formula & symmetry & system & functional & mean mobility of electrons over crystal directions at 300 K [cm²/Vs] & basal-plane electron mobility at 300 K [cm²/Vs] & electron mobility μ_e in the c direction at 300 K [cm²/Vs] & directionally averaged hole mobility at 300 K [cm²/Vs] & μ_h (⊥ c, 300 K) [cm²/Vs] & μ_h along c at 300 K [cm²/Vs] \\
\hline
tetragonal scandium indium nitride Sc₃InN₄ & I4/mmm & at 6 GPa & PBEsol on HSE06 bands+SOC & 461.8 & 649.1 & 87.06 & 171.5 & 256.4 & 1.651 \\